First-principles data

Compound, Space group, System, Functional, Density of states within about 0.4 eV of the Fermi level [states/eV per atom]
Cu₁₃Zn₃, No. 187, "Cd dopant on a Zn site (Cd_Zn) (site 2 of 2), 1 in every 9 substituted", r²SCAN+SOC, 0.273